Crystal  Case  Theory  Remark  net spin moment of the cell at charge +2 [Bohr magnetons]
O vacancy with added NH near the interface of nitrided SiO2 on the polar faces of 4H-SiC  0.9 Å from interface 1 on the nitrided amorphous SiO2 side, Si face (0001) of 4H-SiC  HSE06  one site in one model; the passivant doesn't stay bonded at the defect; its rebonding leaves an atom further out short of a bond  0.00